First-principles data

At the vdW-DF2 level, the (100) surface of Cs2TlVSe4 (I-42m) (12.7 Å film) shows an electron affinity of 4.0 eV.
According to N12-SX, a Zn-for-P substitution (Zn_P) in a sheet of AgP2VS6 (1 out of 4) (remark: not the ground state; doubtful) has an electron affinity of 5.6 eV.
At the GGA-PBEsol level, tetragonal AgCl (100) (P42/mnm, tetragonal) (slab thickness = 3.5 Å) shows an electron affinity of 3.8 eV. In experiments on AgCl (Fm-3m), the electron affinity is 3 eV.
At the LDA level, a sheet of InSe2 (C2/m) (3 layers) shows an electron affinity of 5.5 eV.